Computed values

According to DFT (PBEsol), BiScO3 [P4mm] has a computed band gap of 1.27 eV.

According to DFT (r2SCAN), orthorhombic ordered Hf0.75Zr0.25O2 [Amm2] (+1.6% biaxial strain parallel to (001), zero out-of-plane strain) has a computed band gap of 4.67 eV.

At the DFT (PBEsol) level, NiB [Cmcm] (+0.75% uniaxial strain along [001]) shows a density of states within about 0.2 eV of the Fermi level of 0.282 states/eV per atom, a mean Fermi velocity of 4.842 10⁵ m/s, an energy relative to the unstrained cell of 0.371 meV/atom and a uniaxial stress, positive in tension of 2.088 GPa.

According to DFT (r2SCAN), monoclinic Sn3Ge4Te7 [C2/m] has a lattice constant a of 18.93 Å, a lattice constant b of 4.337 Å, a lattice constant c of 10.67 Å, a density of 6.301 g/cm³, a mean distance to the nearest neighbour of 3.012 Å and a β of the conventional cell of 112.1 °.

According to PBE+D3(BJ), rhombohedral AsBiSe2Te [R3m] (remark: doubtful: the gap is so narrow that the bands may be inverted) has a hole mass (harmonic mean over directions) of 0.122 m_e.

At the DFT (PBEsol) level, tetragonal TiVO4 [I-4m2] (under 16 GPa) shows a magnetic moment of 0.14 μB per atom.

At the DFT (r2SCAN) level, orthorhombic YSc2N3 [Cmcm] (under uniaxial strain of -2.25% in the [010] direction, other dimensions fixed) shows a hole mass (harmonic mean over directions) of 0.359 m_e, an energy relative to the unstrained cell of 5.013 meV/atom and a uniaxial stress, positive in tension of -4.917 GPa.

At the WC level, cubic LiRhSc2 [Fm-3m] shows a lowest optical phonon at the zone centre (negative if imaginary) of 150.9 cm⁻¹.

At the DFT (PBE) level, orthorhombic Co2NiCu [Pmm2] ((001)-plane biaxial strain: -1.2%) shows a density of states within about 0.2 eV of the Fermi level of 1.002 states/eV per atom, a mean Fermi velocity of 2.662 10⁵ m/s, a spin polarisation near the Fermi level of -68.72 % and a largest spin moment on one atom of 1.671 μB.

At the DFT (r2SCAN) level, a sheet of Zr2SSe2Te shows a work function of 5.13 eV.

According to AM05, monoclinic Fe3Co5 [Pm] (remark: doubtful: it includes the strain energy of another functional's geometry) has a formation energy of 0.04 eV per atom.

At the PBE0@PBE level, rhombohedral TlBiS2 [R-3m] (under 4 GPa) shows a computed band gap of 1.00 eV. In experiments on TlBiS2 (R-3m) at ambient pressure, the band gap is 0.4 eV.

At the DFT (PBEsol) level, rhombohedral CuAlCr2S6 [R3] shows a magnetic moment of 0.41 μB per atom.

At the PET-OMAD-S (machine-learned potential) level, Ge5Si [Imm2] (-0.75% biaxial strain in the (001) plane) shows an energy relative to the unstrained cell of 0.899 meV/atom and a mean in-plane stress, positive in tension of -0.877 GPa.

According to PET-OMat-S (machine-learned potential), rhombohedral PbCdSeTe [R3m] (+0.8% [0001] uniaxial strain) (remark: without LO-TO splitting) has a highest zone-center phonon of 125 cm⁻¹.

According to WC, orthorhombic Hf3CN2 [Cmmm] (remark: doubtful: it includes the strain energy of another functional's geometry) has an energy relative to the I4/mmm order of -1.348 meV/atom.

At the CHGNet 0.3.0 (machine-learned potential) level, Ag [P6/mmm] shows a lowest optical phonon at the zone centre (negative if imaginary) of -32.38 cm⁻¹.

At the PET-OMat-S (machine-learned potential) level, hexagonal TiWNS [P-6m2] shows a bulk modulus of 161 GPa.

At the DFT (PBEsol) level, RbMoRuAs2 [I-4m2] (+2.4% uniaxial strain along [110], other dimensions held) shows a density of states within about 0.2 eV of the Fermi level of 0.635 states/eV per atom.

At the DFT (r2SCAN) level, orthorhombic Hf3N2O3 [Cmcm] (under uniaxial strain of +2.25% in the [001] direction, other dimensions fixed) shows an electron effective mass of 0.93 electron masses.

At the DFT (PBEsol) level, hexagonal ErP2 [P6/mmm] shows a density of states within about 0.2 eV of the Fermi level of 2.530 states/eV per atom, a mean Fermi velocity of 1.510 10⁵ m/s, a spin polarisation near the Fermi level of -82.94 % and a largest spin moment on one atom of 2.417 μB.

At the hybrid DFT (HSE06) level, orthorhombic ordered Ba0.5Sr0.5TiO3 [Amm2] (+2.4% biaxial strain parallel to (001), zero out-of-plane strain) shows a computed band gap of 3.60 eV. When Ba0.5Sr0.5TiO3 (alloy, Pm-3m) is measured, the optical gap is 3.96 eV (film).

According to DFT (r2SCAN), half-Heusler NiMnSb [F-43m] (at 5 GPa) has a magnetic moment of 1.33 μB per atom. Experimentally, NiMnSb (C1_b half-Heusler, F-43m) at ambient pressure has a saturation moment per atom of 1.33 μB.

At the DFT (PBE) level, tetragonal La2ScTiO6 [P4/mmm] shows a formation energy of -3.26 eV per atom.